Calculated properties

1. amorphous Ga2O3, Ga atom (bonded to 4 O at 1.78 to 1.86 Å), defect-free, quenched sample 5: LAK on r²SCAN geometries (remark: such values missed their lab check; a learned potential made the glass) C_Q (e²qQ/h) of ⁷¹Ga -13.7 MHz
2. Si–H bond-breaking reaction of silicon with HF in aqueous media (cluster model: SiH(SiH₃)(OH)–H), extra explicit waters: 3, etchant: 1 M, mechanism: associative: LC-ωPBE-D3(BJ)/SMD//B3LYP-D4 (remark: this method missed its lab check; in ωB97M-V/SMD it lies below a neighboring minimum, so is no barrier from that side) free energy of activation from the separated reactants to the first transition state at 25 °C (Si–F bond formation with 2 hydrogen transfers) 54.1 kJ mol⁻¹
3. the reaction Ru(acac)3* + H* → Ru(acac)2* + Hacac* on Al/Ru-terminated RuAl(110), Hacac: acetylacetone (enol), acac: acetylacetonate: optB88-vdW//rev-vdW-DF2 (remark: the same calculation in rev-vdW-DF2 missed its lab check; the path may rise further; the barrier may be far too high, as the path may not begin at the reactant's lowest pose; only an estimate, as no saddle converged) barrier height from the separately adsorbed reactants 2.26 eV
4. amorphous Ga-Zn mixed oxide with a molar Ga-to-Zn ratio of 1:1, Ga atom (neighbours O at 1.85, 1.92 and 1.96 Å; H at 1.54 Å; nearest metal Ga at 2.91 Å; 1.54 Å from the defect) at interstitial H (charge -1; as H on metal; nearest metals Ga at 1.5 Å, Zn at 2.8 Å, Zn at 2.9 Å, Ga at 3.1 Å and Ga at 3.2 Å): HSE06 ΔSCF on r²SCAN geometries (remark: not checked against measurements; a learned potential made the glass; usually not the lowest form at this charge; without the cell's charged background, about 0.2 eV higher per unit of positive charge) ΔBE(Ga 2p) relative to the Ga mean in the defect-free film -0.51 eV